Simulation summary

compound & space group & theory & remark & magnetic moment [μB/atom] \\
\hline
SrMgHf2O6 & Cmcm & r2SCAN+U & - & 0.00 \\
FeReN2 & P63/mmc & r²SCAN & - & 0.77 \\
Cs2NSe6 & P-1 & r²SCAN & - & 0.00 \\
ScTiNi2Sn & P4/mbm & r²SCAN & - & 0.00 \\
La2MnTcO6 & R-3 & r2SCAN+U & - & 0.20 \\
Cu3SbSe4 & I-42m & r²SCAN & - & 0.00 \\
Cu3PdTe2I3 & P3m1 & r2SCAN+rVV10 & - & 0.00 \\
Sr2ZnAs2 & Ibam & r²SCAN & - & 0.00 \\
Mg5Ag & R32 & r²SCAN & - & 0.00 \\
Na3TaTe4 & P-421c & GGA-PBE & - & 0.00 \\
Mn3Fe3Si2 & Im-3m & GGA-PBE & - & 1.44 \\
FeGeO3(OH) & Pm & r2SCAN+U & - & 0.00 \\
Li3Co2H9 & P-3m1 & r²SCAN & - & 0.00 \\
orthorhombic NiGe & Pnma & r2SCAN+rVV10 & - & 0.00 \\
MgZnTiO4 & Imma & r²SCAN & - & 0.00 \\
FePt5Ga2 & Cmmm & r²SCAN & - & 0.00 \\
PbVO3 & P4mm & GGA-PBE & - & 0.00 \\
β-LiAlO2 & - & HSE & - & 0.00 \\
Tl2CuCoCl6 & I4/m & r2SCAN+U & the magnetic order is undecided & 0.00 \\
Lu2NiCd & Fm-3m & GGA-PBE & - & 0.00 \\
PbBiO2F & P-1 & r²SCAN & - & 0.00 \\
Na3BS3 & P321 & GGA-PBE & - & 0.00 \\
CuAuIBr & Cmme & r2SCAN+D3 & - & 0.00 \\
Ra3Ba2Zr3O11 & P4/mmm & GGA-PBEsol & - & 0.00 \\